DFT results

| compound | method | a-axis length [Å] | lattice constant c [Å] | expt. |
|---|---|---|---|---|
| zircon-type ZrSiO4 | B3LYP | 6.658 | 6.013 | a = 6.61, c = 6 Å (zircon) |